Formula, System, Method, Remark, Bader net atomic charge (NAC) of Al [e], Summed ligand Bader charge [e], Displacement of the Al atom away from the surface [Å], d_min(Al–surface) [Å], no. of Al-surface bonds left
α-AlF3(01-12) at its sixfold site, "top Al atom (originally bonded to 6 F) carrying 2 py (py = pyridine), 1.92 nm² cell", r2SCAN+rVV10, a state may be metastable, 2.62, 0.15, 2.16, 1.90, 3